Computed values

rutile GeO2 (space group P42/mnm), Au on Ge's site, charge 0, spin 1/2, about C2h symmetry, nucleus: Au with 6 O at 1.96 to 2.10 Å, part of the defect and with the most spin
functional: HSE06 hybrid DFT
net spin on the atom (in its Voronoi cell): 0.440 electrons
net s spin on the atom (in its PAW sphere): -0.008 electrons
net p spin on the atom (in its PAW sphere): -0.012 electrons
net d spin on the atom (in its PAW sphere): 0.447 electrons